formula  system  theory  remark  result
hydroxylated monoclinic-phase ZrO2 (-111), bridging OH site density 4.5 per nm²  reaction O-H* + TaCl5 → O-TaCl4* + HCl (first ligand exchange), 1.33 nm² cell  rev-vdW-DF2//r2SCAN+rVV10  not checked against measurements; a more strongly bound state lies off this path  precursor-state adsorption energy before reaction (negative = bound) -2.34 eV
silanol-terminated SiO2(101) in the α-cristobalite structure, αOH = 4.9 OH/nm² (single silanols only)  reaction O-Sb(OEt)2* + Te(SiMe3)2 → O-Sb(OEt)(Te(SiMe3))* + SiMe3(OEt) (ligand swap with a co-reactant; following O-H* + Sb(OEt)3 → O-Sb(OEt)2* + EtOH; the grafted Sb is bonded to one O of the surface), 1.63 nm² cell  r2SCAN+rVV10  not checked against measurements  precursor-state adsorption energy before reaction (negative = bound) -0.78 eV; reaction energy from separated reactants to separated products -0.89 eV; product-complex energy relative to the separated reactants (products adsorbed, not yet desorbed) -0.75 eV